First-principles data

formula; space group; theory; result; measured
kappa-Ga2O3; Pna21; r²SCAN; "mass density 6.13 g/cm3; energy above the convex hull of competing phases 16 meV/atom; E_coh 4.91 eV per atom"; "Ga2O3 (hexagonal): density = 6440 kg/m³; Ga2O3 (β, monoclinic, C2/m): cohesive energy = 4.9031 eV per atom (0 K)"
Ga7InMg8Ag16F56; C2/m; r²SCAN; "mass density 5.20 g/cm3; energy above the convex hull of competing phases 2 meV/atom; E_coh 4.04 eV per atom"; -
ScCuBa2O4; P4/mmm; r²SCAN; "mass density 5.47 g/cm3; energy above the convex hull of competing phases -41 meV/atom; E_coh 5.72 eV per atom"; -
OsMn2Ge5; P-4n2; r²SCAN; "mass density 9.13 g/cm3; energy above the convex hull of competing phases 133 meV/atom; E_coh 4.21 eV per atom; N(EF) 0.22 per eV per atom"; -
Ga5As3Te3; Cm; r²SCAN; "mass density 5.44 g/cm3; energy above the convex hull of competing phases 28 meV/atom; E_coh 3.09 eV per atom"; -
V16Ti7CoO32; I-42m; r²SCAN+U; "mass density 4.65 g/cm3; energy above the convex hull of competing phases 33 meV/atom; N(EF) 0.24 per eV per atom"; -
Li2SiOS2; Cmc21; r²SCAN; "mass density 1.98 g/cm3; energy above the convex hull of competing phases 39 meV/atom; E_coh 4.49 eV per atom"; -
Pd2Er5Te; I4/mcm; r²SCAN; "mass density 9.90 g/cm3; energy above the convex hull of competing phases 25 meV/atom; N(EF) 0.72 per eV per atom"; -
PdNb2Ta2; I4/mmm; r²SCAN; "mass density 12.44 g/cm3; energy above the convex hull of competing phases 95 meV/atom; E_coh 6.62 eV per atom; N(EF) 1.07 per eV per atom"; -
chalcopyrite AgAlS2; I-42d; r²SCAN+rVV10; "mass density 3.95 g/cm3; energy above the convex hull of competing phases -62 meV/atom; E_coh 4.16 eV per atom"; density = 3.94 g/cm³ (chalcopyrite)
TlSr7Mg16O24; Fmmm; r²SCAN; "mass density 4.50 g/cm3; energy above the convex hull of competing phases 96 meV/atom; E_coh 5.08 eV per atom"; -
Ga2Sr3O6; P21; r²SCAN; "mass density 4.66 g/cm3; energy above the convex hull of competing phases 48 meV/atom; E_coh 5.15 eV per atom"; -